Calculated properties

## ScHO2 (space group Cmc2_1, #36), 2 GPa
r2SCAN+rVV10 results
mean electron mass: 1.65 electron masses

## HfSnSi2O8 (space group I-4m2)
PBE results
mean electron mass: 0.42 electron masses

## ordered WS1.5Se0.5 (space group Imm2, #44)
rev-vdW-DF2 results
remark: doubtful
mean electron mass: 0.51 electron masses

## AgCuO (space group P4322)
PBEsol results
remark: doubtful: the gap is so narrow that the bands may be inverted
mean electron mass: 0.95 electron masses

## Li3AgSe2 (space group R-3m, #166)
PBE+SOC results
mean electron mass: 0.46 electron masses

## wurtzite MgO (space group P63mc)
LDA results
mean electron mass: 0.34 electron masses

## ZnCdMgO3 (space group P3m1, #156), under biaxial strain of +2% in the (11-20) plane
LDA results
mean electron mass: 0.19 electron masses

## ZrS2 (space group Pca2_1, #29), uniaxial strain ε = +0.75% along [100]
RPBE results
mean electron mass: 0.78 electron masses

## Sn2PbSrO6 (space group I-42m, #121)
WC results
mean electron mass: 0.44 electron masses

## Mo4SeTe7 (space group Pm), -2.4% biaxial strain in the (001) plane
SCAN results
remark: doubtful
mean electron mass: 0.43 electron masses

## rock-salt LiCl (space group Fm-3m, #225), under biaxial strain of +1.6% in the (110) plane
PBE+D2 results
mean electron mass: 0.47 electron masses

## ordered In0.25Ga0.75Se0.5S0.5 (space group P3m1, #156), uniaxial ε_[11-20] = +2%, ε⊥ = 0
PBE+D3(BJ) results
mean electron mass: 0.13 electron masses

## MoW2S5Se (space group Cm, #8), uniaxial strain ε = +1% along [010]
PBE+D3(BJ) results
remark: doubtful
mean electron mass: 0.59 electron masses

## PtNa2O3 (space group Fddd, #70)
WC results
remark: doubtful: the k-points may have missed a band edge, or a crossing of bands
mean electron mass: 1.82 electron masses

## Bi2Se3 (space group Pnma, #62), 6 GPa
PBE results
mean electron mass: 0.26 electron masses
experiment: Bi2Se3 (R-3m) at ambient pressure: electron mass = 0.16 m_e (density-of-states, from transport, extrapolated to band edge)

## ordered SnS1.25Se0.75 (space group P3m1, #156), under biaxial strain of -1.5% in the (0001) plane
PBE+D3(BJ) results
remark: doubtful: the gap is so narrow that the bands may be inverted
mean electron mass: 0.33 electron masses